In3Yb, (111)-oriented film, thickness ~8 Å, Sn replacing the outermost In atoms | hybrid DFT (HSE06) | theoretical E_gap 0.00 eV
Nb3Ta4 (R-3m) | hybrid DFT (HSE06) | theoretical E_gap 0.00 eV